DFT results

Formula, Symmetry, Method, Nb 4d projected DOS at the Fermi level (states/eV per Nb atom), Cu 3d projected DOS at the Fermi level (states/eV per Cu atom), Zn 3d projected DOS at the Fermi level (states/eV per Zn atom), In 5s projected DOS at the Fermi level (states/eV per In atom), In 5p projected DOS at the Fermi level (states/eV per In atom)
NbCuZnIn intermetallic, "Pmmm, No. 47", DFT (r2SCAN), 1.13, 0.14, 0.013, 0.004, 0.16